1. AlIn2Ga3As6 (P31m): DFT-PBEsol E_f -0.27 eV atom⁻¹
2. (311) fcc Ag surface, 12.5-Å-thick slab: DFT-PBE work function φ 4.26 eV [measured: Ag (fcc, Fm-3m): work function 4.26 eV]